Computed values

ωB97X-D3(BJ) run on encounter complex for gas-phase conversion of TaH3F2 and BH3 into TaH4F and BH2F by ligand exchange, singlet state finished: B-F distance (bond that the reaction forms) = 3.14 Å, B-F Mayer bond order (bond that the reaction forms) = 0.00
r²SCAN run on Mo (space group Im-3m), interstitial-substitutional B-F pair, with F replacing Mo and displaced from the ideal lattice site,, 108 atoms in the defect-free supercell finished: B-F distance (in the most stable configuration found) = 2.26 Å